Simulation summary

When the gas-phase ligand-exchange reaction MoF₆ + BCl₃ → MoClF₅ + BCl₂F is calculated with transition-state theory with Eckart tunneling on CCSD(T)//ωB97X-D3(BJ) (remark: not checked against measurements; its basis overbinds saddles with such heavy atoms, so the barrier is probably too low), the log10 of the high-pressure-limit rate constant (cm³ molecule⁻¹ s⁻¹) at 100 °C is -24.2, the log10 of the high-pressure-limit rate constant (cm³ molecule⁻¹ s⁻¹) at 200 °C is -22.1, the log10 of the high-pressure-limit rate constant (cm³ molecule⁻¹ s⁻¹) at 300 °C is -20.6 and the log10 of the high-pressure-limit rate constant (cm³ molecule⁻¹ s⁻¹) at 400 °C is -19.6.
We ran transition-state theory with Eckart tunneling on PW6B95-D3(BJ)//ωB97X-D3(BJ) (ωB97X-V for some structures) on the gas-phase ligand-exchange reaction MoCl₄ + SiH₂Cl₂ → MoHCl₃ + SiHCl₃ (remark: not checked against measurements) and found that its log10 of the high-pressure-limit rate constant (cm³ molecule⁻¹ s⁻¹) at 100 °C is -25.9, its log10 of the high-pressure-limit rate constant (cm³ molecule⁻¹ s⁻¹) at 200 °C is -23.5, its log10 of the high-pressure-limit rate constant (cm³ molecule⁻¹ s⁻¹) at 300 °C is -21.9 and its log10 of the high-pressure-limit rate constant (cm³ molecule⁻¹ s⁻¹) at 400 °C is -20.8.
When the gas-phase oxidative addition Ru(C2H5)Cp(CO) + HCl → RuH(C2H5)CpCl(CO) is calculated with transition-state theory with Eckart tunneling on PBE0-D3(BJ)//ωB97X-D3(BJ) (remark: the same calculation in ωB97M-V missed its lab check on rates; may be far slower at low pressure), the log10 of the high-pressure-limit rate constant (cm³ molecule⁻¹ s⁻¹) at 100 °C is -17.0, the log10 of the high-pressure-limit rate constant (cm³ molecule⁻¹ s⁻¹) at 200 °C is -16.0, the log10 of the high-pressure-limit rate constant (cm³ molecule⁻¹ s⁻¹) at 300 °C is -15.3 and the log10 of the high-pressure-limit rate constant (cm³ molecule⁻¹ s⁻¹) at 400 °C is -14.8.
We ran transition-state theory with Eckart tunneling on PW6B95-D3(BJ)//ωB97X-D3(BJ) on the protonolysis reaction TaCl₅ + HN(CH₃)₂ → Ta(N(CH₃)₂)Cl₄ + HCl in the gas phase (remark: the same calculation in ωB97M-V missed its lab check on rates; the pair may be trapped as a complex) and found that its log10 of the high-pressure-limit rate constant (cm³ molecule⁻¹ s⁻¹) at 100 °C is -20.0, its log10 of the high-pressure-limit rate constant (cm³ molecule⁻¹ s⁻¹) at 200 °C is -18.7, its log10 of the high-pressure-limit rate constant (cm³ molecule⁻¹ s⁻¹) at 300 °C is -17.9 and its log10 of the high-pressure-limit rate constant (cm³ molecule⁻¹ s⁻¹) at 400 °C is -17.3.